At the r2SCAN level, a (11-20)-oriented surface of CuInO2 in R3m, rhombohedral (film 6.9 angstroms in thickness) shows an electron affinity (EA) of 4.65 eV.

At the LDA level, a (101)-oriented surface of Mg4SiGe in P4/mmm, tetragonal (film 10.9 angstroms in thickness) shows an electron affinity (EA) of 3.08 eV.

According to PBE, a (100)-oriented surface of LaSi2NbO8 in I-4m2, tetragonal (film 10.3 angstroms in thickness) has an electron affinity (EA) of 4.37 eV.

According to r2SCAN+D3(BJ), a 2D form of Sn2S3Se in C2/m, monoclinic (2-layer) has an electron affinity (EA) of 5.21 eV.

According to LDA, a sheet of BN in P-6m2 (4 layers) (remark: doubtful) has an electron affinity (EA) of 1.99 eV. When BN (cubic, F-43m) is measured, the electron affinity is -0.3 eV.

At the LDA level, the (010) surface of HfZrO4 in Pc (5.0 Å film) shows an electron affinity (EA) of 4.03 eV.

According to r2SCAN+rVV10, a (100)-oriented surface of Si5C in I-4m2, tetragonal (H-terminated 3.6 Å slab) has an electron affinity (EA) of 3.33 eV.

At the HSE06@PBE level, a (110)-oriented surface of Si2N2O in Cmc21, orthorhombic (film 9.4 angstroms in thickness) shows an electron affinity (EA) of 2.60 eV.

According to PBEsol, a (11-20)-oriented surface of YScO3 in R3c, rhombohedral (film 11.1 angstroms in thickness) has an electron affinity (EA) of 2.22 eV.

According to PBE, a (001)-oriented surface of TiO2 in Pnma, orthorhombic (film 18.0 angstroms in thickness) has an electron affinity (EA) of 3.97 eV. As measured, TiO2 (phase not stated) has an electron affinity of 4.2 eV (approximate, solar cell photoanode).

According to PBEsol, a (010)-oriented surface of SnGe3Te4 in Cm, monoclinic (film 8.4 angstroms in thickness) has an electron affinity (EA) of 4.09 eV.

At the PBE0@PBE level, a (11-20)-oriented surface of CdZnS2 in P3m1, trigonal (film 7.9 angstroms in thickness) shows an electron affinity (EA) of 3.31 eV.

At the PBE+D2 level, a (100)-oriented surface of ferroelectric NaNO2 (film 7.1 angstroms in thickness) shows an electron affinity (EA) of 3.08 eV.

According to r2SCAN+rVV10, a 2D form of WSSe in Cm, monoclinic (1L) (remark: doubtful) has an electron affinity (EA) of 3.77 eV.

According to WC, the (010) surface of SnGeSi4 in Imm2 (6.0 Å film, hydrogen-capped) has an electron affinity (EA) of 3.23 eV.

According to PBEsol, a (010)-oriented surface of BaAg2TiSe4 in I222, orthorhombic (film 3.7 angstroms in thickness) has an electron affinity (EA) of 4.14 eV.

At the PBE level, the (11-20) surface of Sn2SbCl in R-3m (9.0 Å film) shows an electron affinity (EA) of 4.03 eV.

According to HSE06@PBE, the (100) surface of GaAlP2 in P-4m2 (5.8 Å film) has an electron affinity (EA) of 4.84 eV.

According to LDA, the (11-20) surface of GaAlO3 in R3c (9.7 Å film) has an electron affinity (EA) of 4.99 eV.

At the HSE06@PBE level, a (11-20)-oriented surface of MgCdZn2S4 in P3m1, trigonal (film 9.8 angstroms in thickness) shows an electron affinity (EA) of 3.36 eV.

At the PBEsol level, a thin film exposing the (10-10) face of AlAs (thickness ≈ 14 Å, N substituted for the outermost As) shows an electron affinity (EA) of 3.93 eV.

At the LDA level, a 2D form of TaNbWSe4S2 in Cm, monoclinic (2-layer) (remark: doubtful) shows an electron affinity (EA) of 5.81 eV.

At the PBEsol level, a (100)-oriented surface of Ga2AlSbAs2 in Imm2, orthorhombic (film 8.3 angstroms in thickness) shows an electron affinity (EA) of 4.12 eV.

According to PBEsol+D3(BJ), a (100)-oriented surface of SnGeO4 in Pmn21, orthorhombic (film 9.3 angstroms in thickness) has an electron affinity (EA) of 6.33 eV.

According to LDA, a 2D form of 1T-HfS2 in P-3m1, trigonal (5-layer) has an electron affinity (EA) of 5.52 eV.

According to PBE, the (100) surface of HfTiO4 in Pmma (5.9 Å film) has an electron affinity (EA) of 4.23 eV.

At the PBEsol level, the (100) surface of Zn5S3Se2 in C2 (13.0 Å film) shows an electron affinity (EA) of 4.35 eV.

According to PBEsol, a (100)-oriented surface of In5P3As2 in I-4m2, tetragonal (film 6.3 angstroms in thickness) has an electron affinity (EA) of 4.63 eV.

According to optB88-vdW, the (010) surface of AlBN2 in Cm (8.2 Å film) has an electron affinity (EA) of 3.07 eV.

According to PBE+D3(BJ), a (11-20)-oriented surface of Li3As in P6/mmm, hexagonal (film 4.5 angstroms in thickness) has an electron affinity (EA) of 1.99 eV.

According to LDA, a (110)-oriented surface of BeZnO2 in I-42d, tetragonal (film 6.1 angstroms in thickness) has an electron affinity (EA) of 3.95 eV.

According to LDA, a (11-20)-oriented surface of Cd2HgSeTe2 in P3m1, trigonal (film 6.8 angstroms in thickness) has an electron affinity (EA) of 4.43 eV.